Computed values

| compound | symmetry | system | functional | cleavage energy Ecl [J m⁻²] |
|---|---|---|---|---|
| SnGeSe2 | #26 | ultrathin sheet, 1L nanosheet | rev-vdW-DF2 | 0.51 |
| AlSe | #12 | ultrathin sheet, 4L | r2SCAN+D3(BJ) | 0.24 |